Simulation summary

Calculations on a B dopant on a Si site in Si₂N₂O [Cmc2₁, #36] (1 in 12) with PBE+D3(BJ) yield a M_tot per cell of 0.997 μ_B and a maximum atom-resolved spin moment of 0.329 μ_B. With PET-MAD-S 1.6 (machine-learned potential), we obtain for ordered Sn₀.₂₅Si₀.₇₅(010) surface [Fmm2, #42] (9.6 Å film, hydrogen-capped) a surface energy referenced to the bulk and molecular H₂ of 0.386 J m-2.